With DFT-PBEsol, we obtain for ZrGeO4 [Cmmm] a directionally averaged hole effective mass (harmonic mean) of 1.661 m_0, a G<sub>H</sub> of 107.5 GPa and a VRH Young's modulus of 277.0 GPa.